Calculated properties

PBE+D4 predicts that cubic LaAlO3 (Pm-3m) (-2% biaxial strain in the (111) plane) has an E(ε) − E(0) of 13.62 meV/atom and an average in-plane normal stress (+ tensile, − compressive) of -10.10 GPa.
PET-OMAD-S+D3(BJ) (machine-learned potential) predicts that θ-Al2O3 (C2/m) (+1.5% uniaxial strain along [010]) has an E(ε) − E(0) of 2.249 meV/atom and a uniaxial tensile stress (negative in compression) of 5.104 GPa.